Task: estimate the r²SCANh result for TiGe3O8 [C2/m, No. 12] (on the lattice of SnGe3O8).
Answer: calculated band gap 3.02 eV

Task: estimate the PBEsol result for KC2N2I [C2/m].
Answer: calculated band gap 4.33 eV

Q: What does HSE06 give for KNbS3 [Amm2, No. 38]?
A: The calculated band gap is 0.48 eV.

Task: estimate the LDA result for scheelite-type lead molybdate.
Answer: calculated band gap 2.68 eV

Task: estimate the HSE06 result for ordered Ga0.25Al1.75NSb [R3m, No. 160].
Answer: calculated band gap 0.00 eV

Q: What does BEEF-vdW give for ScZn3GaSe6 [R3m, No. 160]?
A: The calculated band gap is 0.00 eV.

Task: estimate the HSEsol result for HfNi2Si2 [I4/mmm, No. 139].
Answer: calculated band gap 0.00 eV

Task: estimate the HSE06 result for RuRh2 [I4/mmm, No. 139].
Answer: calculated band gap 0.00 eV

Task: estimate the HSE06 result for Ba3Hf2S7 [I4/mmm, No. 139].
Answer: calculated band gap 1.53 eV

Task: estimate the r²SCAN result for FeAu5 [Cmmm].
Answer: calculated band gap 0.00 eV

Task: estimate the PBEsol result for In4Al2PN5 [P3m1].
Answer: calculated band gap 0.00 eV

Task: estimate the LDA result for Ba2AlTaO6 [Fm-3m] (+1% uniaxial strain along [001]).
Answer: calculated band gap 3.42 eV

Task: estimate the HISS result for Sn4TiS4Se6 [P3m1, No. 156] (+0.75% biaxial strain in the (0001) plane).
Answer: calculated band gap 1.38 eV

Q: What does PBEsol give for BaBi2O6 [P-31m, No. 162]?
A: The calculated band gap is 1.44 eV.
Measurements on it find an optical gap of 1.93 eV (diffuse reflectance).

Q: What does HSE06 give for ordered In0.25Al0.75As [P3m1, No. 156] (on the lattice of InAl3P4)?
A: The calculated band gap is 1.76 eV.

Task: estimate the GW (G0W0@HSE06) result for RbGaAsH [P3m1, No. 156].
Answer: calculated band gap 2.25 eV